{"formula": "Cu₂ZnSiO₄", "sg": "C2/m, no. 12", "xc": "MACE-MPA-0 (machine-learned potential)", "remark": "without LO-TO splitting", "top optical phonon [cm⁻¹]": 716}
{"formula": "Au₂CdSiS₃Se", "sg": "Cm, no. 8", "xc": "MVS", "hole mass (harmonic mean over directions) [m_e]": 0.499, "median energy of the optical transitions [eV]": 5.798}
{"formula": "CdTiCl₆", "sg": "R3̄, no. 148", "xc": "r²SCAN", "theoretical smallest direct gap [eV]": 2.186}
{"formula": "MnPtFe₆", "sg": "P6̄m2, no. 187", "xc": "MACE-MPA-0 (machine-learned potential)", "volume [Å³ per atom]": 12.3}